First-principles data

Q: What does r2SCAN+rVV10 give for Sr₁₁Sb₁₀ (I4/mmm)?
A: The shortest Sb–Sb bond length is 2.94 angstrom and the minimum Sr–Sb interatomic distance is 3.12 angstrom.

Task: estimate the DFT (r2SCAN) result for HfPdSi (P-62m).
Answer: real part of the dielectric function at 633 nm 5.7 and Im(ε) at 633 nm 18

Task: estimate the r2SCAN + spin-orbit coupling result for Na2TaNbSe4 (P-6m2).
Answer: r²SCAN energy gap with spin-orbit interaction 0.58 eV

Task: estimate the r2SCAN + spin-orbit coupling result for Sr₄PCl₅ (Immm).
Answer: spin-splitting energy ΔE (VB) 0.00 meV, linear spin-splitting coefficient for holes 0.00 eV Å, conduction-band spin splitting Δ_c 0.00 meV and conduction-band spin-splitting coefficient α 0.00 eV Å